crystal	case	method	highest occupied level of the slab (before the step, relative to vacuum) [eV]	lowest unoccupied level of the slab (before the step, relative to vacuum) [eV]	change in the cell's outward dipole (at the transition state, from the surface before the step) [e Å]
α-cristobalite SiO2(101) with 4.9 single silanols per nm²	reaction Ge-O-H* + TiCl4 → Ge-O-TiCl3* + HCl (next cycle's ligand exchange; following O-H* + GeCl4 → O-GeCl3* + HCl and then O-GeCl3* + H2O → O-GeCl2(OH)* + HCl and then O-GeCl2(OH)* + H2O → O-GeCl(OH)2* + HCl and then O-GeCl(OH)2* + H2O → O-Ge(OH)3* + HCl; the grafted Ge is bonded to one O of the surface), 1.63 nm² cell	r2SCAN+rVV10	-8.07	-1.60	-0.15